Computed values

## O$_3$ on 1 ML fcc-site H preadsorbed on Co(0001), coverage 1.19 per nm², intact
r2SCAN+rVV10 results
remark: at best metastable, as a reacted form is lower in r2SCAN+rVV10
d$_{min}$(O_ads-Co_surf): 2.01 Å
maximum change in O–O bond length upon adsorption: 0.177 Å